Simulation summary

gas-phase reaction ZrBr3 → ZrBr2 + Br | CCSD(T)//PBE0-D3(BJ) (remark: not checked against measurements; a ground state's spin is unsure) | reaction enthalpy at 298 K 445.3 kJ/mol
homogeneous gas-phase protolytic reaction between Ir(CH2CHCH2)(CO)3 and CH3OH producing Ir(CH3O)(CO)3 and CH3CHCH2 | PBE0-D3(BJ)//ωB97X-D3(BJ) (remark: the same calculation in ωB97M-V missed its lab check on transition metals' reaction enthalpies) | reaction enthalpy at 298 K 41.9 kJ/mol
the gas-phase reaction BMe2(tBu) → BHMe2 + Me2C=CH2 | ωB97M(2)//PBE0-D3(BJ) (remark: not checked against measurements) | reaction enthalpy at 298 K 111.0 kJ/mol
gas-phase reaction SiH3(OtBu) → SiH2 + tBuOH | ωB97M-V//PBE0-D3(BJ) in PySCF (remark: not checked against measurements) | reaction enthalpy at 298 K 307.6 kJ/mol
Al(CH3)3 + SiH4 → Al(SiH3)(CH3)2 + CH4 (silylation, gas phase) | PW6B95-D3(BJ)//ωB97X-D3(BJ) (remark: not checked against measurements) | reaction enthalpy at 298 K -7.8 kJ/mol
the gas-phase reaction Co(tmeda)Cl2 → Co(CH3N(CH2)CH2CH2N(CH3)CH3)Cl + HCl, tmeda: tetramethylethylenediamine | ωB97M-V//PBE0-D3(BJ) (remark: not checked against measurements; a ground state's spin is unsure) | reaction enthalpy at 298 K 264.1 kJ/mol
gas-phase reaction SbEt3 + HF → SbEt2F + C2H6 | CCSD(T)//PBE0-D3(BJ) (remark: not checked against measurements) | reaction enthalpy at 298 K -69.4 kJ/mol
the gas-phase reaction TiCpCl3 → TiCl3 + Cp | PBE0-D3(BJ) (remark: not checked against measurements) | reaction enthalpy at 298 K 301.6 kJ/mol | reaction entropy at 298 K and 1 bar 191 J/(mol K)